First-principles data

Compound  Case  Functional  As-Cl bond length (avg.) [Å]  Closest approach of arsenic and chlorine atoms in different molecules [Å]  Shortest intermolecular Cl···Cl distance [Å]  Shortest intermolecular As···As distance [Å]
AsCl₃ in the solid state  molecular crystal, space group P212121, 4 formula units per primitive cell  rev-vdW-DF2  2.226  3.51  3.54  4.08